Calculated properties

| Compound | Symmetry | Case | Functional | Remark | Bond distance r_Nb–N (bond with the largest elongation, shear strain 14.9%) [Å] | Bond distance r_Nb–N (bond with the largest elongation, shear strain 15.8%) [Å] | Bond distance r_Nb–N (bond with the largest elongation, shear strain 17.5%) [Å] | Bond distance r_Nb–N (bond with the largest elongation, shear strain 21%) [Å] | Bond distance r_Nb–N (bond with the largest elongation, shear strain 24.5%) [Å] | Bond distance r_Nb–N (bond with the largest elongation, shear strain 28%) [Å] |
|---|---|---|---|---|---|---|---|---|---|---|
| NbN | Fm-3m | in shear on (110) along [001], other stresses relaxed | r2SCAN meta-GGA | in r2SCAN the structure is unstable, or nearly so, even before it's strained | 2.211 | 2.211 | 2.213 | 2.216 | 2.221 | 2.227 |